| Formula | Case | Functional | Remark | Hf 4f7/2 BE shift from the substrate line (initial-state part only) [eV] |
|---|---|---|---|---|
| monoclinic HfO2(-111) fluorinated to 18.3 F atoms/nm² | surface Hf atom (bonded to 3 O, 4 F and H; 2.2 Å below the adsorbate-free surface's top heavy atom) beside intact adsorbed ZnEt2, adsorption density 0.76 nm⁻² | r²SCAN ΔSCF on r²SCAN+rVV10 geometries | its lab check passed, but had no case like this; the surface is metastable, as it has a lower form; a bond of the surface opens; less sure for a transition metal in a compound | 0.70 |